| compound | symmetry | method | Debye velocity v$_D$ [km s⁻¹] | longitudinal sound velocity along the fastest direction [km s⁻¹] | lowest elastic wave velocity along any direction [km s⁻¹] | acoustic impedance Z (polycrystal) [MRayl] | minimum lattice thermal conductivity at 300 K (Cahill model) [W m⁻¹ K⁻¹] |
|---|---|---|---|---|---|---|---|
| KNa5AlAs3 | P-1 | DFT-r2SCAN | 2.69 | 4.86 | 1.81 | 11.6 | 0.57 |
| Be5PtTe6 | P42/mmc | DFT-r2SCAN | 2.56 | 4.61 | 2.09 | 25.2 | 0.57 |
| trigonal Mo$_2$AsTe$_4$ | P$\bar{3}$m1 | r2SCAN+rVV10 | 2.05 | 4.23 | 1.51 | 23.2 | 0.45 |
| Li2MgCrRe2B6P12 | Cm | DFT-r2SCAN | 4.79 | 7.82 | 3.70 | 33.3 | 1.25 |
| Ca2MgSiTe | P4/nmm | DFT-r2SCAN | 3.47 | 5.49 | 2.94 | 16.5 | 0.66 |
| DySi3O | P-3m1 | r2SCAN+rVV10 | 4.23 | 6.78 | 3.44 | 31.2 | 0.98 |
| GaAl4P5 | R3m | r2SCAN+rVV10 | 4.80 | 8.32 | 3.92 | 20.8 | 1.01 |